Calculations on the (010) surface of ScRe2O6 (P21/c) with r²SCAN+rVV10 yield an electron work function of 5.7 eV.
With HSE06, we obtain for Cs2Mg3SnP4 (Cm) a computed direct gap E_g^dir of 0.78 eV and a computed SOC-corrected band gap of 0.78 eV.
With r2SCAN, we obtain for double perovskite Ca2LuNbO6 a computed VBM–CBM gap of 3.8 eV.
Calculations on ZrSnO3 (R-3) with HSE06 yield a computed direct gap E_g^dir of 4.05 eV.
With r2SCAN, we obtain for orthorhombic ordered TiGe0.5Si1.5 (Pmmn, No. 59) a magnetization M of 0.0 μB per atom.
Calculations on Ba3Bi2O (Cmcm) with r²SCAN+rVV10 yield a mean atomic volume of 35 Å3/atom.
With derived from HSE06+D3, and from the study of doping limits (r²SCAN, against HSE06's band edges), we obtain for CuAlTe2 (I-42d) an energy difference between the n-type and p-type doping limits of 1.26 eV.
With r2SCAN, we obtain for an orthorhombic ScRuB2(101) slab (Pnma, No. 62) a surface energy per unit area of 2.2 J/m2.
With r2SCAN, we obtain for hexagonal UCoSn (P-62m, No. 189) an E_f of -0.2 eV per atom.
Calculations on a cubic NiO(100) slab (Fm-3m, No. 225) (slab: large) with the study of adsorption in HSE06+D4 (starting from r²SCAN's structures) yield a HSE06-D4 E_ad of H of 1.07 eV.
With r²SCAN+U, we obtain for tetragonal LiTiVO4 (P4322, No. 95) an E_f of -2.8 eV per atom.
With r²SCANh, we obtain for cubic Ga26SbN27 (Fm-3m, No. 225) a density of 7.47 g cm⁻³ and a ΔE vs. competing phases of 527 meV per atom.